Simulation summary

Task: estimate the r²SCAN+rVV10 result for Im-3m Li(100) on Fm-3m VN(100).
Answer: work of separation 1.74 J/m2, minimum distance across the interface d_min 1.89 angstrom and work function difference (film minus the substrate) -0.681 eV

Task: estimate the r²SCAN+rVV10 result for cubic Xe(111) on top of B1 KF(100).
Answer: work of separation 0.117 J/m2, minimum distance across the interface d_min 3.86 angstrom and interface dipole barrier 0.0107 eV

Q: What does r²SCAN+rVV10 give for body-centered cubic W(100) on top of hexagonal Pr(0001)?
A: The work of separation is 3.48 J/m2, the minimum distance across the interface d_min is 2.90 angstrom and the work function difference (film minus the substrate) is 1.05 eV.

Task: estimate the r²SCAN+rVV10 result for Pnma Ca2Si(001) on Pnma Ca2Ge(001).
Answer: work of separation 1.67 J/m2, minimum distance across the interface d_min 2.97 angstrom and interface dipole barrier -0.0433 eV

Q: What does r²SCAN+rVV10 give for monoclinic Y2MoO6(100) on top of tetragonal Cu2CdSnS4(001)?
A: The work of separation is 0.462 J/m2, the minimum distance across the interface d_min is 1.98 angstrom and the interface dipole barrier is -0.0178 eV.

Q: What does r²SCAN+rVV10 give for cubic TiN(100) on top of monoclinic HfTe3(001)?
A: The work of separation is 1.17 J/m2, the minimum distance across the interface d_min is 2.94 angstrom and the work function difference (film minus the substrate) is -2.07 eV.

Q: What does r²SCAN+rVV10 give for I-42m Cu2CdSiTe4(001) on Pbcn Rh2S3(100)?
A: The work of separation is 1.05 J/m2, the minimum distance across the interface d_min is 2.31 angstrom and the interface dipole barrier is -0.708 eV.

Task: estimate the r²SCAN+rVV10 result for body-centered cubic Mo(110) on top of orthorhombic PtSi(011).
Answer: work of separation 3.68 J/m2, minimum distance across the interface d_min 2.40 angstrom and work function difference (film minus the substrate) -0.372 eV

Q: What does r²SCAN+rVV10 give for full-Heusler Co2FeAl(111) on top of cubic BAs(111)B (remark: this method failed a lab check: work of separation)?
A: The work of separation is 3.42 J/m2.

Task: estimate the r²SCAN+rVV10 result for Pm-3m VIr3(100) on P63/mmc La(0001).
Answer: work of separation 4.27 J/m2, minimum distance across the interface d_min 2.73 angstrom and work function difference (film minus the substrate) 1.82 eV

Task: estimate the r²SCAN+rVV10 result for Fm-3m NbC(100) on Fm-3m NdS(100).
Answer: work of separation 1.14 J/m2, minimum distance across the interface d_min 2.61 angstrom and work function difference (film minus the substrate) 1.38 eV

Q: What does r²SCAN+rVV10 give for body-centered cubic V(100) on top of cubic GaSb(100), lattice match 2 (remark: this method failed a lab check: work of separation)?
A: The work of separation is 2.89 J/m2.